Simulation summary

non-crystalline InGaZnO4, O atom (of a hydroxyl; neighbours Ga at 1.85 Å (which has 4 O), Ga at 2.01 Å (6 O); H at 1.006 Å; 1.01 Å from the defect) at interstitial H (charge -1; as a hydroxyl; nearest metals Ga at 2.2 Å, Ga at 2.5 Å, Ga at 2.7 Å, Zn at 2.8 Å and In at 3.0 Å) / r2SCAN ΔSCF (remark: a learned potential made the glass; metals trap two of the electrons, and in HSE06 such forms are almost never as stable as charge +1; includes a lasting rearrangement of the glass; without the cell's charged background, about 0.2 eV higher per unit of positive charge) / core-level O 1s binding-energy shift (relative to its element's mean in the defect-free film): 0.23 eV